Computed values

Crystal, Symmetry, Case, Functional, Remark, Result
Cs2PbCdBr6, P4/mmm, -, SevenNet-0 (machine-learned potential), -, E_form -1.38 eV/atom
Ti3CoPt2GeSi2, "Amm2, No. 38", -, PET-OMat-S (machine-learned potential), -, E_form -0.83 eV/atom
beta-HgS, F-43m, "(110) surface, 6.3 Å film", WC, -, conduction band minimum below the vacuum level 4.10 eV
CSiO4, I41md, "Ga substituting for C, 12.5% Ga", r²SCAN, -, lattice parameter a 5.632 angstrom; length of lattice vector c 7.533 angstrom; mean distance between the dopant and its 2 nearest neighbours 1.698 angstrom; per-atom volume change ΔV/V_0 5.232 %
AlGa2P2As, Imm2, "O substituting for P (next to 2 Al and 2 Ga), 1 in 10", LDA, doubtful, total spin moment m_s of the cell 0.332 μ_B; largest on-site spin moment 0.081 μ_B
InAlN2, "I-42d, No. 122", "(110)-oriented surface, 6.6 Å film", PBEsol, -, surface energy 1.91 J m-2
BiSbSeTe2, "R3m, No. 160", "substitutional As on the Se site, 1 in 7", PBE+D3(BJ), -, lattice parameter a 4.230 angstrom; length of lattice vector c 29.65 angstrom; mean distance between the dopant and its 6 nearest neighbours 2.969 angstrom; per-atom volume change ΔV/V_0 -0.783 %
SnGeSSe, "P2_1/m, No. 11", "2D sheet, 2 layers", rev-vdW-DF2, -, mean nearest-neighbor separation 2.555 angstrom; thickness t measured between outermost atomic centres 19.50 angstrom; mean interlayer distance 11.28 angstrom